crystal	system	method	remark	binding energy against the free atom (positive if bound) [eV]
single Ir adatom on a free monolayer of MoS2, with one top S in 16 missing	unreacted with the surface	HSE06+D3(BJ)//r2SCAN+rVV10	the same calculation in r2SCAN+rVV10 missed its lab check	5.51
a single Ir adatom on Pt(111)	unreacted with the surface	GGA-PBEsol	the same calculation in r2SCAN+rVV10 missed its lab check	5.58
a single Ti adatom on Mo(110)	unreacted with the surface	r2SCAN+rVV10	this method missed its lab check	4.84
isolated Mo adatom on O-terminated TiN(111) (a full O monolayer in place of the next N layer)	unreacted with the surface	GGA-PBEsol	the same calculation in r2SCAN+rVV10 missed its lab check; an idealized termination	3.99
a single Ag adatom on W(110)	unreacted with the surface	RPBE	the same calculation in r2SCAN+rVV10 missed its lab check	2.31
a single Al adatom on Ru(0001)	unreacted with the surface	GGA-PBEsol	the same calculation in r2SCAN+rVV10 missed its lab check	4.50
a single Ti adatom on bare AlN(10-10)	unreacted with the surface	r2SCAN+rVV10	this method missed its lab check	3.65
single Cu adatom on α-cristobalite SiO2(101) with 4.9 Cl per nm²	unreacted with the surface	HSE06+D3(BJ)//r2SCAN+rVV10	the same calculation in r2SCAN+rVV10 missed its lab check	0.28
single W adatom on Si(100)-(2×1), with one OH and one H on each dimer, and every OH on the same side of the row	including any reaction with the surface	rev-vdW-DF2	the same calculation in r2SCAN+rVV10 missed its lab check; an atom lies within the surface; it reacts with the surface, and a lower structure may well be missing	4.92
W/Rh(111) (single adatom)	unreacted with the surface	RPBE	the same calculation in r2SCAN+rVV10 missed its lab check	5.91
single Cu adatom on β-Si3N4(10-10) with 4.5 NH2 and 4.5 NH per nm²	unreacted with the surface	GGA-PBEsol	the same calculation in r2SCAN+rVV10 missed its lab check; may include a change of the surface itself	1.14
a single Ru adatom on Ge(100)-(2×1), with one H on each dimer atom	including any reaction with the surface	HSE06+D3(BJ)//r2SCAN+rVV10	the same calculation in r2SCAN+rVV10 missed its lab check; it reacts with the surface, and a lower structure may well be missing	3.57